Simulation summary

Cd3Hg3S2Se4 [P3m1, #156]
functional: hybrid DFT (HSE06)
volume per atom: 28 A^3/atom

TiSn [P6_3/mmc, #194]
functional: RPA@r²SCAN
ΔE_f: -0.2 eV/atom